chromium monoselenide (CrSe) [#119] by PBEsol -> density 5.450 g/cm³, mean distance to the nearest neighbour 2.475 Å, lattice constant a 4.563 Å, lattice constant c 3.833 Å, mean distance from the Se site to its 4 nearest neighbours 2.475 Å; vs measured: CrSe (P63/mmc): density = 6.1 g/cm³
KBe4As3 [#123] by HSE06 -> density 3.585 g/cm³, mean distance to the nearest neighbour 2.415 Å, lattice constant a 3.752 Å, lattice constant c 9.869 Å, mean distance from the K site to its 20 nearest neighbours 3.715 Å
B4Al3Sb4As3 [#44] by r²SCAN -> density 4.879 g/cm³, mean distance to the nearest neighbour 2.338 Å, lattice constant a 3.797 Å, lattice constant b 3.824 Å, lattice constant c 39.19 Å, mean distance from the B site to its 4 nearest neighbours 2.243 Å
Cd5SnS5Se [#156] by PBEsol -> density 6.126 g/cm³, mean distance to the nearest neighbour 2.722 Å, lattice constant a 3.887 Å, lattice constant c 19.06 Å, mean distance from the Cd site to its 6 nearest neighbours 2.730 Å
Sr2SOCl2 [#5] by HSE06+D3 -> density 3.305 g/cm³, mean distance to the nearest neighbour 2.351 Å, lattice constant a 7.675 Å, lattice constant b 4.863 Å, lattice constant c 7.920 Å, β of the conventional cell 90.54 °
HgZnSe2 [Cm], Cm order with 54% unlike pairs by PBEsol -> density 6.894 g/cm³, mean distance to the nearest neighbour 2.507 Å, lattice constant a 14.42 Å, lattice constant b 8.321 Å, lattice constant c 7.213 Å, β of the conventional cell 109.3 °
Fe2AgIn3 [P4/mmm] by PBEsol -> density 9.338 g/cm³, mean distance to the nearest neighbour 2.757 Å, lattice constant a 3.081 Å, lattice constant c 10.57 Å, mean distance from the In site to its first shell of neighbours 2.832 Å
ZrHfSnSe6 [P3m1] by rev-vdW-DF2 -> density 6.237 g/cm³, mean distance to the nearest neighbour 2.703 Å, lattice constant a 3.785 Å, lattice constant c 18.50 Å, mean distance from the Hf site to its 6 nearest neighbours 2.685 Å